Si0.5Ge0.5(100)(2×1) surface with one hydrogen atom bonded to each end of every dimer, Ti atom (in C6H18N3Ti; bonded to 3 N, and to Si of the surface) of the adsorbed product of the step Si-H* + Ti(NMe2)4 → Si-Ti(NMe2)3* + HNMe2, coverage 0.82 per nm² | HSE06 ΔSCF on r2SCAN+rVV10 geometries (remark: not checked against measurements; one random arrangement of the alloy; the product may have lower forms; less sure for a transition metal in a compound) | core-level Ti 2p3/2 binding-energy shift (relative to Ti bonded to 4 N in gaseous Ti(NMe2)4) -0.50 eV
zircon-type HfSiO4, nearest-neighbor F_O–Y_Hf pair, charge -1, spin 1/2, about Cs symmetry, nucleus: Hf with 7 O at 2.10 to 2.23 Å and 1 F at 2.34 Å, 3.3 Å from the atom with the most spin | HSE06 (remark: this charge is never the stable one; the isotropic part lacks core polarization) | principal ¹⁷⁷Hf hyperfine value (smallest in size) 12.7 MHz | principal ¹⁷⁷Hf hyperfine value (middle in size) 13.3 MHz | principal ¹⁷⁷Hf hyperfine value (largest in size) 16.6 MHz
W_Al at the Σ7 (321)[-111] STGB in CsCl-type RuAl, 3.0 solute atoms per nm² | PBEsol + Landauer transport (remark: the same calculation in r2SCAN missed its lab check on pure metals' clean boundaries; the solute hardly binds there; the solute's site lies off the boundary plane; may not be converged) | specific resistance added to the clean boundary's 0.71 fΩ m² | specific resistance 1.78 fΩ m² | mean electron reflection probability 70.9 % | Landauer conductance per area 0.3987 ×10¹⁵ S/m²
In-Ga-Zn oxide (amorphous, 1:2:1 metal atomic ratio), O atom (bonded to 1 In and 2 Ga; 1.61 Å from the defect) at interstitial H (charge +1; as a hydroxyl; nearest metals Ga at 2.4 Å, Ga at 2.5 Å, In at 2.6 Å, Ga at 2.7 Å and In at 3.0 Å) | HSE06 on r2SCAN geometries (remark: such values missed their lab check; a learned potential made the glass) | quadrupole coupling C_Q of ¹⁷O 3.79 MHz
the transition state of the gas-phase oxidative addition IrCl3 + HI → IrHCl3I, triplet path | ωB97X-D3(BJ) | I-H distance (breaking bond) 1.66 Å | I-H Mayer bond order (breaking bond) 0.84 | Ir-I distance (forming bond) 2.75 Å | Ir-I Mayer bond order (forming bond) 0.49 | Ir-H distance (forming bond) 2.16 Å | Ir-H Mayer bond order (forming bond) 0.13
rutile GeO2 (space group P42/mnm), Mo_Ge center, net spin 2 μB at charge 0 and 3 μB at charge -1 | r2SCAN (remark: one charge would lose its carrier to a band) | mass-weighted displacement ΔQ between the charge states (0/-1) 0.82 amu^½ Å | largest displacement of an atom between the charge states (0/-1) 0.07 Å
theta-Al2O3, nearest-neighbor Hf_Al–Si_Al pair, charge +1, spin 1/2, on the Al site with 4 O at a mean 1.77 Å and the Al site with 6 O at a mean 1.93 Å, about Cs symmetry, nucleus: Si with 4 O at 1.63 to 1.66 Å, part of the defect, 3.23 Å from the atom with the most spin | HSE06 (remark: this charge is never the stable one) | net spin on the atom (in its Voronoi cell) 0.002 electrons | net s spin on the atom (in its PAW sphere) 0.001 electrons
In-Ga-Zn oxide (amorphous, 1:4:1 metal atomic ratio), O atom (bonded to 2 Ga and 2 Zn; 3.79 Å from the defect) at an O vacancy holding two H (charge +2; as one H on metal and a hydroxyl; the missing O was bonded to 3 Ga and 1 Zn; nearest metals Ga at 1.8 Å, Ga at 2.0 Å, Ga at 2.4 Å, Zn at 2.7 Å and Ga at 3.5 Å) | r2SCAN (remark: not checked against measurements; a learned potential made the glass; without the cell's charged background, about 0.2 eV higher per unit of positive charge; with the core hole its sign may differ) | initial-state O 1s binding-energy shift (relative to its element's mean in the defect-free film) 0.55 eV | initial-state O 1s binding-energy shift (relative to the same atom without the defect) 0.03 eV
CCHC(O)O(a) → CHC(a) + CO2(a) on the platinum (111) surface | optB88-vdW//rev-vdW-DF2 (remark: not checked against measurements) | reaction energy (each species adsorbed separately) 0.19 eV
an O vacancy with 2 N in place of 2 O beside it near the interface of amorphous HfO2 on amorphous In2O3, 2.4 Å into the amorphous In2O3 from interface 1 | HSE06 (remark: one site in one model; the glass itself may hold the carrier; the defect moves or rebonds away from this site; an unsure charge correction; this method missed its lab check) | transition level above valence band of amorphous In2O3 (+6/+5) 1.47 eV
one additional C atom incorporated in an amorphous W36Si14N50 matrix, mean over cells, without zero-point energy | r2SCAN (remark: not checked against measurements; a cell of the glass isn't fully settled; the settled glass's own saddles weren't calculated, which makes the barrier unsure; a most stable site has a host atom moved to another place, and a lower one may have been missed; the glass itself settled at a site, which makes this unsure; the glass itself settled at a saddle, which makes this unsure; leaves out a cell with no converged saddle; for H in metallic glasses such barriers are mostly above the measured ones; a learned potential made the glass) | activation energy of diffusion 3.59 eV
elementary step Hf(NH3)F3* → HfF3* + NH3* on HfN(100) with mixed Hf/N termination | rev-vdW-DF2 | Hf-N distance in the transition state (breaking bond) 2.52 Å | magnitude of the transition state's imaginary frequency (rigid slab) 74 cm-1 | net Bader charge on the adsorbate in the transition state -0.28 e | zero-point correction to the forward barrier 0.01 eV
Si(OSiH3)F2–OSiH3 + H2O (aqueous Si–O cleavage assisted by H3PO4, SiO2 cluster model), 3 further explicit waters, etchant at 1 mol/L, associative path | LC-ωPBE-D3(BJ)/SMD//B3LYP-D4 (remark: this method missed its lab check) | Gibbs energy of the third transition state relative to the separated reactants (H transfer, 25 °C) 39.8 kJ/mol | Gibbs energy of the third intermediate relative to the separated reactants (adduct, 25 °C) 39.9 kJ/mol
the aqueous cleavage of the Si-N bond of SiF2-NH in the ring SiF2NH(SiH2NH) (a cluster model of silicon nitride) by water (helped by H3PO4), 3 further explicit waters, etchant at 1 mol/L, associative path | r2SCAN-D4/SMD//B3LYP-D4 (remark: this method missed its lab check) | Gibbs energy of the third intermediate relative to the separated reactants (adduct, 25 °C) -43.7 kJ/mol | Gibbs energy of the fourth intermediate relative to the separated reactants (adduct, 25 °C) -40.0 kJ/mol | Gibbs energy of the fifth intermediate relative to the separated reactants (adduct, 25 °C) -32.2 kJ/mol | Gibbs energy of the fifth transition state relative to the separated reactants (Si-O breaks, 25 °C) -23.7 kJ/mol | Gibbs energy of the sixth intermediate relative to the separated reactants (adduct, 25 °C) -66.3 kJ/mol | Gibbs energy of the sixth transition state relative to the separated reactants (Si-N breaks, 25 °C) -64.3 kJ/mol
In-Ga-Zn oxide (amorphous, 2:2:1 metal atomic ratio), O atom (of a hydroxyl; neighbours In at 2.32 Å (which has 6 O), In at 2.34 Å (5 O), In at 2.35 Å (6 O); H at 0.989 Å; 0.99 Å from the defect) at interstitial H (charge +1; as a hydroxyl; nearest metals In at 2.7 Å, Zn at 2.9 Å, In at 3.0 Å, Zn at 3.0 Å and In at 3.0 Å) | r2SCAN with a full core hole (remark: such values missed their lab check; a learned potential made the glass; includes a lasting rearrangement of the glass) | shift of the onset of the O K-edge absorption (relative to the same atom without the defect) 1.23 eV | shift of the centroid of the O K-edge absorption (relative to the same atom without the defect) 1.06 eV
gas-phase dissociation MgCp2(OH2)⁺ → MgCp(OH2)⁺ + Cp | ωB97M-V//ωB97X-D3(BJ) (remark: not checked against measurements) | dissociation energy at 0 K 1.07 eV
amorphous gallium zinc oxide with an atomic Ga:Zn ratio of 5:1, Ga atom (bonded to 5 O at 1.86 to 2.08 Å), defect-free, quenched sample 5 | LAK on r2SCAN geometries (remark: such values missed their lab check; a learned potential made the glass) | quadrupole coupling C_Q of ⁷¹Ga -19.4 MHz
cluster of 6 Pt atoms on the bare RuO2(110) surface, unreacted with the surface | r2SCAN+rVV10 (remark: this method missed its lab check; the slab's magnetism may be an artefact) | energy of the heaped or upright form less the flat-lying form -0.14 eV
distorted form of the adsorbate-free c-TaN(100) surface, Sn atom (in C6H18N3Sn; bonded to 3 N, and to Ta of the surface) of reacted Sn(NMe2)4 (split into C6H18N3Sn (on Ta) and C2H6N (on Ta)), coverage 0.65 per nm² | r2SCAN on r2SCAN+rVV10 geometries (remark: the thin slab distorts; the surface is metastable, as it has a lower form; other products may be lower) | Bader charge of Sn (ground state) 1.22 e | Bader charge of Sn (with the core hole, counting its charge) 1.31 e | adsorbate's gain of Bader electrons with the core hole (which overstates the charge transfer) 0.77
SiC (space group P63mc), decohesion between adjacent (10-10) planes, wurtzite structure | r2SCAN (remark: this method missed its lab check; leaves out plastic flow and lattice trapping) | Griffith mode-I fracture toughness (lowest over the crack front's directions) 1.58 MPa m^0.5 | Griffith mode-I fracture toughness (highest over the crack front's directions) 1.64 MPa m^0.5
amorphous In-Ga-Zn oxide (In:Ga:Zn = 2:1:3), Zn atom (bonded to 4 O at 1.85 to 2.08 Å), defect-free, quenched sample 5 | LAK on r2SCAN geometries (remark: such values missed their lab check; a learned potential made the glass) | quadrupole coupling C_Q of ⁶⁷Zn -29.8 MHz
fluorinated MgO(111) with a bridging-F density of 13.1 nm⁻² and a HF coverage of 8.7 nm⁻², 0.92 nm² cell | r2SCAN+rVV10 (remark: a rebuilt layer, which a real surface needn't reach) | number of broken back bonds in the cell 32
otherwise H-terminated diamond (110) surface, reaction BH3(g) → BH2* + H* (dissociative adsorption) at two bonded surface atoms (bare C and bare C), 1.07 nm² cell | ωB97M-V//r2SCAN+rVV10 (remark: r2SCAN+rVV10 missed its lab check on barriers) | activation barrier (from the adsorbed state) 0.04 eV | transition-state energy (relative to the separated reactants) -1.44 eV | reverse barrier 1.93 eV
beta-Ga2O3, nearest-neighbor Ge_Ga–N_O pair, in its lowest form at each charge | HSE06 (remark: its two charges lie on unlike sites or axes; not checked against measurements) | transition level above valence band (+1/0) 1.77 eV | pressure coefficient of the transition level's height above the valence band (+1/0) 0 meV/GPa | pressure coefficient of the transition level's depth below the conduction band (+1/0) 46 meV/GPa